r2SCAN on HSE06 geometries predicts that a vacancy–gallium defect pair (V(Al)–Ga(Al)) in wurtzite aluminium nitride (P63mc, no. 186) (charge 0, spin 3/2, about Cs symmetry, nucleus: N with 2 Al at 1.86 Å and 1 Ga at 1.92 Å, 3.44 Å from the atom with the most spin) has a quadrupole coupling eQVzz/h of ¹⁴N of 4.05 MHz and a net spin on the atom (in its Voronoi cell) of 0.680 electrons.
r2SCAN on HSE06 geometries gives a hydrogen–magnesium defect pair (H(i)–Mg(B)) in hexagonal boron nitride (at the measured lattice, charge +1, spin 1/2, about C1 symmetry, nucleus: N with 2 B at 1.44 Å and 1 Mg at 2.00 Å, with the most spin) a quadrupole coupling eQVzz/h of ¹⁴N of 2.97 MHz and a net spin on the atom (in its Voronoi cell) of 0.514 electrons.